Simulation summary

Calculations on the reaction MoCp2Cl2* + Zn* → MoCp2Cl* + ZnCl* on Mo(110) with optB88-vdW//rev-vdW-DF2 (remark: this method puts whole depositions too far uphill) yield a reaction energy with each species adsorbed separately of -2.51 eV.
With HSE06-D3(BJ)//r2SCAN+rVV10, we obtain for the reaction O-H* + MoO2Cl2 → O-MoO2Cl* + HCl at a full inhibitor layer of 1,3-dimethylimidazol-2-ylidene (bound by IMe + H* → C5H9N2*; 0.7 per nm²) on amorphous SiO2 with 4.1 OH per nm² (1.45 nm² cell) (remark: not checked against measurements; includes a rearrangement of the surface; one patch of a glass that a learned potential made; the slab has a lower form) a reaction energy to the fully separated products, referenced to the separated reactants of -0.18 eV.
Calculations on CHCHCO(ads) → C2H2(ads) + CO(ads) on Rh(211) with optB88-vdW//rev-vdW-DF2 (remark: not checked against measurements) yield a reaction energy with each species adsorbed separately of -0.97 eV.
With rev-vdW-DF2, we obtain for CH3CCHC* → CH3C* + CHC* on Ni/Si-terminated NiSi(111) (remark: not checked against measurements) a reaction energy with each species adsorbed separately of 0.75 eV.
Calculations on the reaction AlCpCl2* → AlCl2* + (Cp)* on Al-terminated γ-TiAl(110) with optB88-vdW//rev-vdW-DF2 (remark: this method puts whole depositions too far uphill) yield a reaction energy with each species adsorbed separately of 0.18 eV.
Calculations on the reaction SiH3(nBu) → SiH2(nBu)* + H* (SiH3(nBu) = butylsilane) on bare TiN(100) (1.16 nm² cell) with RPBE//r2SCAN+rVV10 (remark: not checked against measurements) yield a ΔE, separated reactants → adsorbed products of 0.87 eV.
With rev-vdW-DF2//r2SCAN+rVV10, we obtain for the reaction Ru(chd)(CO)3 → Ru(chd)(CO)3* (between the inhibitors; Ru(chd)(CO)3 = tricarbonyl(1,3-cyclohexadiene)ruthenium) at a full inhibitor layer of bis(dimethylamino)dimethylsilane (bound by SiMe2(NMe2)2 → SiC6H17N2* + ½ H2; 1.9 per nm²) on bare Ru(0001) (1.57 nm² cell) (remark: not checked against measurements; the inhibitors move aside, over an unknown barrier) a ΔE, separated reactants → adsorbed products of -1.37 eV.
Calculations on the reaction O-[C3H9Si]* + MoF6 → O-MoF5* + [C3H9Si]F at a full inhibitor layer of (dimethylamino)trimethylsilane (bound by SiMe3(NMe2) + H* → SiC3H9* + C2H7N; 2.7 per nm²), less one molecule per cell, on amorphous Al2O3 with 7.2 OH per nm² (1.11 nm² cell) with r2SCAN+rVV10 (remark: not checked against measurements; one patch of a glass that a learned potential made; the slab has a lower form) yield a ΔE, separated reactants → adsorbed products of -1.64 eV and a reaction energy to the fully separated products, referenced to the separated reactants of -1.21 eV.
With r2SCAN+rVV10//rev-vdW-DF2, we obtain for CHNH2_ad → CNH2_ad + H_ad on the (010) facet of ScSi terminated by both Sc and Si (axis lengths c < a < b) (remark: not checked against measurements; the program warned about an electronic state) a reaction energy with each species adsorbed separately of -0.06 eV.
Calculations on the elementary step CH3CH2C(O)CHCHCHCH* + * → CH3CHC(O)CHCHCHCH* + H* on Ir(111) with rev-vdW-DF2 (remark: not checked against measurements) yield a reaction energy with each species adsorbed separately of -0.43 eV.
With optB88-vdW//rev-vdW-DF2, we obtain for the reaction Co(EtCp)2* → Co(EtCp)* + (EtCp)* on Al/Co-terminated CoAl(110) (remark: this method puts whole depositions too far uphill) a reaction energy with each species adsorbed separately of -1.38 eV.
With r2SCAN+rVV10//rev-vdW-DF2, we obtain for the surface reaction Ir(C2H5)F5(ads) + H(ads) → IrF5(ads) + C2H6(ads) on Al/Ir-terminated IrAl(110) (remark: this method puts whole depositions too far uphill) a reaction energy with each species adsorbed separately of -0.83 eV.
Calculations on Cl transfer to the surface (SiCl2* → SiCl* + Cl*) on the Si-terminated C54-TiSi2(111) slab with a preadsorbed Si adlayer of 17.6 atoms nm⁻² (1.36 nm² cell) with optB88-vdW//rev-vdW-DF2 (remark: not checked against measurements; the surface itself rearranges; the layer rearranges into a lower form than its reference; an adsorbed state may be short-lived; the layer has a lower arrangement that the search missed; the search may have missed a lower arrangement of the layer) yield a reaction energy with each species adsorbed separately of -0.03 eV.
Calculations on the elementary step cyclo[CH(SiCl3)CHCHCHCH]* → cyclo[CH(SiCl2)CHCHCHCH]* + Cl* on the Co/Si-terminated CoSi(100) surface with r2SCAN+rVV10//rev-vdW-DF2 (remark: not checked against measurements; the slab's lower magnetic state isn't used) yield a reaction energy with each species adsorbed separately of -1.20 eV.
With HSE06-D3(BJ)//r2SCAN+rVV10, we obtain for the reaction Si-H* + PCl3 → Si-Cl* + PHCl2 on Si0.5Ge0.5(100)-(2×1), with one H on each dimer atom (1.22 nm² cell) (remark: not checked against measurements; one random arrangement of the alloy) a ΔE, separated reactants → adsorbed products of -1.07 eV, a reaction energy to the fully separated products, referenced to the separated reactants of -0.68 eV and a desorption energy E_des of the gas-phase product of 0.39 eV.
With optB88-vdW//rev-vdW-DF2, we obtain for the surface reaction CH3CCH_ads → CH3C_ads + CH_ads on Al3Ti(110), Al termination (remark: not checked against measurements) a reaction energy with each species adsorbed separately of 0.25 eV.
Calculations on the surface reaction NH3(ads) + I(ads) → NH2(ads) + HI(ads) on Al/Rh-terminated RhAl(110) with optB88-vdW//rev-vdW-DF2 (remark: not checked against measurements) yield a reaction energy with each species adsorbed separately of 1.66 eV.
With rev-vdW-DF2//r2SCAN+rVV10, we obtain for the reaction HCOOH → CHO2* + H* (by C-H scission) on bare W(110) surface (1.13 nm² cell) (remark: not checked against measurements) a ΔE, separated reactants → adsorbed products of -2.16 eV.
With rev-vdW-DF2, we obtain for the RhCl(PF3)2(a) + H(a) → Rh(PF3)2(a) + HCl(a) step at the silicon-terminated (011) plane of the MnP-type phase of RhSi (indexed with b < a < c) (remark: this method puts whole depositions too far uphill) a reaction energy with each species adsorbed separately of 0.73 eV.
Calculations on the reaction SiMe(NMe2)3 → C7H20N3Si* + H* (by C-H scission; SiMe(NMe2)3 = tris(dimethylamino)(methyl)silane) on bare Cu(111) (0.88 nm² cell) with rev-vdW-DF2//r2SCAN+rVV10 (remark: not checked against measurements) yield a ΔE, separated reactants → adsorbed products of -0.19 eV.
With r2SCAN+rVV10, we obtain for the reaction B-N + HF → B-F + H-N of one molecule with one B-N bond in amorphous SiBCN with 8% H (modelled as Si28B24N54C8H10) (at one 1.43 Å bond picked as typical, with the attacked B bonded to 3 N, and the leaving N to 3 B at angles of 111° and 123° to the bond) (remark: this method missed its lab check on reaction energies; the glass is a bond-switching model; this glass's gap and easiest reactions may be those of defects; the attacked bond doesn't fully break) a ΔrE relative to the infinitely separated molecule and glass, negative if exoergic of -0.15 eV.
With rev-vdW-DF2, we obtain for the reaction C2H2* → 2 CH* on Ni-terminated δ-Ni2Si(100) (axes b < a < c) (remark: not checked against measurements) a reaction energy with each species adsorbed separately of 0.68 eV.
With RPBE//r2SCAN+rVV10, we obtain for the etch step *AlF + *N + HF(g) + H2O(g) → *AlF-F + *N-H + H2O(g) (HF splitting its H-F bond over AlF and N, with H2O as the proton's relay) on AlN(0001), with three F for every four top Al atoms (at a site with one N that starts bonded to Al at 1.91, Al at 1.93, Al at 1.94 and Al at 1.95 Å, 1.00 nm² cell) (remark: not checked against measurements; other bonds change too; the polar slab has an unscreened field; the product isn't quite the equation's) an E_rxn (non-interacting products minus non-interacting reactants) of 0.35 eV and an E(adsorbed products) − E(separated reactants) of -1.60 eV.
With optB88-vdW//rev-vdW-DF2, we obtain for cleavage of fluorine from surface-bound PF3, with PF2 and F both staying adsorbed, on NiSi2(111) terminated by silicon (remark: not checked against measurements) a reaction energy with each species adsorbed separately of -0.98 eV.